Calculated properties

With r²SCAN, we obtain for Ta3MoC4 (space group Pmmm) a theoretical density of 13.03 g/cm^3, an average nearest-neighbor distance ⟨d_NN⟩ of 2.206 Å, a lattice constant a of 3.136 Å, a unit-cell parameter b of 4.450 Å, a cell length c of 6.270 Å and a Mo-site bond length averaged over the 6 nearest neighbours of 2.227 Å.

With r²SCAN, we obtain for chalcopyrite copper gallium ditelluride (+1.5% uniaxial strain along [110]) a lowest optical phonon frequency at Γ (imaginary shown as negative) of 59.85 cm-1.

Calculations on CaNi4O8 (space group R-3m) (-1.5% uniaxial strain along [0001]) with PBEsol (remark: without LO-TO splitting) yield a highest phonon wavenumber at q = 0 (without LO–TO splitting) of 607 cm-1.

Calculations on RbRaF₆ (space group No. 200) (+1% uniaxial strain along [001]) with r2SCAN+SOC yield a density of states within about 0.2 eV of the Fermi energy of 1.325 states/eV per atom, an E(ε) − E(0) of 0.106 meV atom⁻¹ and a uniaxial stress (tension positive) of 0.172 GPa.

Calculations on Al2NP (space group P3m1) (at 4.5 GPa) with r²SCAN yield a V/N of 14.4 Å^3/atom.

Calculations on Ba₂Tl₂O₅ (space group No. 46) (+1.2% biaxial strain in the (001) plane) with r²SCAN (remark: without LO-TO splitting) yield a highest phonon wavenumber at q = 0 (without LO–TO splitting) of 571 cm-1.

Calculations on ordered Zr₀.₅Ti₀.₅Zn₅ (space group No. 12) with r²SCAN yield a formation energy per atom of -0.16 eV atom⁻¹.

Calculations on nickel monosilicide (NiSi) (space group No. 59) (+1.5% shear strain between [010] and [100]) with r²SCAN yield a density of states within about 0.2 eV of the Fermi energy of 0.258 states/eV per atom, a mean Fermi velocity ⟨v_F⟩ of 5.988 10⁵ m/s, an E(ε) − E(0) of 0.990 meV atom⁻¹ and a shear stress σ_s of 1.887 GPa.

Calculations on CsHSe (space group No. 40) with PBEsol (remark: without LO-TO splitting) yield a highest phonon wavenumber at q = 0 (without LO–TO splitting) of 2230 cm-1.

Calculations on MgMo2Au3 (space group P4/mmm) with PBEsol (remark: without LO-TO splitting) yield a highest phonon wavenumber at q = 0 (without LO–TO splitting) of 260 cm-1.

With HSE06, we obtain for Ir4Cu3 (space group R3) (at 10 GPa) a density of states within about 0.2 eV of the Fermi energy of 0.643 states/eV per atom.

Calculations on B2AsP (space group P-4m2) with PET-OMAD-S (machine-learned potential) yield a V/N of 12.6 Å^3/atom.

Calculations on RbBiSeTe (space group No. 160) with r²SCAN yield a lowest optical phonon frequency at Γ (imaginary shown as negative) of 48.70 cm-1, a mean electronic dielectric constant ε_∞ of 9.077 and an orientationally averaged refractive index in the long-wavelength limit of 3.013.

Calculations on AlVO4 (space group Cmcm) with LC-ωPBE yield a calculated VBM–CBM gap of 10.22 eV.

With PBEsol, we obtain for Y₂ScIn₂ (space group No. 71) a lowest optical phonon frequency at Γ (imaginary shown as negative) of 50.10 cm-1, an electron-phonon coupling constant λ of 0.400 and a mean free path of electrons at 300 K of 3.086 nm.

Calculations on rock-salt zirconium(III) nitride (space group No. 225) with HSE06 (remark: without LO-TO splitting) yield a highest phonon wavenumber at q = 0 (without LO–TO splitting) of 506 cm-1.

Calculations on ordered MgTe₀.₂₅S₀.₇₅ (space group No. 8) with PBEsol yield an electron effective mass of 0.25 m₀.

Calculations on MgZn5O6 (space group P31m) with r²SCAN yield a theoretical density of 5.216 g/cm^3, an average nearest-neighbor distance ⟨d_NN⟩ of 1.970 Å, a lattice constant a of 5.623 Å, a cell length c of 5.200 Å, an average bond length from Zn to its 4 closest atoms of 1.978 Å and an average bond length from Mg to its 4 closest atoms of 1.962 Å.

With r²SCAN, we obtain for Al4AsSb3 (space group Pmm2) an electron effective mass of 0.22 m₀.

With GW (G0W0 from r2SCAN), we obtain for In3GaP3As (space group Amm2) (+2% biaxial strain in the (001) plane) a calculated VBM–CBM gap of 1.03 eV.

With LDA, we obtain for Ca3Zn5O8 (space group P3m1) a calculated min. direct gap of 1.081 eV.

With r²SCAN, we obtain for ordered CdCuSi₀.₅Ge₀.₅ (space group No. 187) (remark: doubtful: it relaxed to a cell whose proportions differ from the given one's by over 8%) a bulk modulus K of 75 GPa.

With TASK, we obtain for YScInN₃ (space group No. 10) a calculated VBM–CBM gap of 1.91 eV.

Calculations on KBa2PO (space group P4/mmm) with PBEsol (remark: without LO-TO splitting) yield a highest phonon wavenumber at q = 0 (without LO–TO splitting) of 359 cm-1.

Calculations on ScTlTe₂ (space group No. 166) with HSE06 yield a calculated VBM–CBM gap of 0.65 eV.

With vdW-DF2, we obtain for ordered Cs₀.₅K₀.₅MgAs (space group No. 99) a formation energy per atom of -0.82 eV atom⁻¹.

With PET-OMat-S (machine-learned potential), we obtain for Rb₂SBr₆ (space group No. 225) a bulk modulus K of 11 GPa.

With PBEsol, we obtain for TiPt₂Ga (space group No. 194) a lowest optical phonon frequency at Γ (imaginary shown as negative) of 47.14 cm-1.

Calculations on ordered Cd₀.₇₅Zn₀.₂₅S₀.₇₅Se₀.₂₅ (space group No. 160) with LDA yield a formation energy per atom of -0.67 eV atom⁻¹.

Calculations on ordered In₀.₆Al₀.₄Sb (space group No. 8) with r²SCAN yield an average bond length from Al to its 4 closest atoms of 2.691 Å.

With r2SCAN+SOC, we obtain for Ta₃Ga₂B₂ (space group No. 71) a V/N of 13.1 Å^3/atom.

Calculations on NaAg₂BiBrCl₅ (space group No. 1) with HSE06 yield a calculated VBM–CBM gap of 3.93 eV.